DFT results

- Br-passivated 2×1 Si(100) surface with each dimer atom capped by a single Br, one impact of a neutral 35 eV Ar atom, at normal incidence, aiming point 0.1 Å from the highest-lying atom (Br), impact line 0.10 Å from Br 2.1 Å higher than the top and 0.70 Å from Si at the top, slab temperature 0 K, depths taken below the host's highest atom, negative above it: r²SCAN molecular dynamics (remark: one trajectory, not a mean) instantaneous separation r between the projectile and its nearest neighbour at 39 fs 3.04 Å, instantaneous separation r between the projectile and its nearest neighbour at 51.3 fs 4.19 Å
- β-phase Si<sub>3</sub>N<sub>4</sub>(0001) with NH<sub>2</sub> at 6.0 and NH at 6.0 per nm², following replacement of 6.0 NH<sub>2</sub> per nm² with Cl, one impact of a neutral 25 eV Ar atom, polar angle 0°, aim 0.1 Å from highest Si, trajectory clearing Cl at 1.7 Å above the top by 1.00 Å and Si at 0.1 Å below the top by 0.10 Å, T<sub>slab</sub> = 0 K, depth origin at the host's highest atom, positive downward: r²SCAN molecular dynamics (remark: one trajectory, not a mean) instantaneous separation r between the projectile and its nearest neighbour at 1.2 fs 3.66 Å, instantaneous separation r between the projectile and its nearest neighbour at 7.1 fs 3.04 Å, instantaneous separation r between the projectile and its nearest neighbour at 13 fs 2.45 Å, instantaneous separation r between the projectile and its nearest neighbour at 19 fs 1.95 Å, instantaneous separation r between the projectile and its nearest neighbour at 24.2 fs 1.79 Å, instantaneous separation r between the projectile and its nearest neighbour at 27.1 fs 1.86 Å
- α-quartz SiO2(0001) with 9.7 geminal silanols per nm², after 6.3 exchanges per nm² of OH for Cl, one impact of a neutral 25 eV Ar atom, incident along the normal, aimed at a point 0.1 Å from the highest Si atom, on a line that passes 1.97 Å from Cl 2.7 Å above the top and 1.32 Å from H 1.7 Å above the top, slab at 0 K, depths below the host's highest atom, negative above it: r²SCAN molecular dynamics (remark: one trajectory, not a mean) instantaneous separation r between the projectile and its nearest neighbour at 1.2 fs 3.69 Å, instantaneous separation r between the projectile and its nearest neighbour at 7.1 fs 3.16 Å, instantaneous separation r between the projectile and its nearest neighbour at 13 fs 2.69 Å, instantaneous separation r between the projectile and its nearest neighbour at 19 fs 2.34 Å, instantaneous separation r between the projectile and its nearest neighbour at 25.1 fs 2.13 Å, instantaneous separation r between the projectile and its nearest neighbour at 31.4 fs 2.07 Å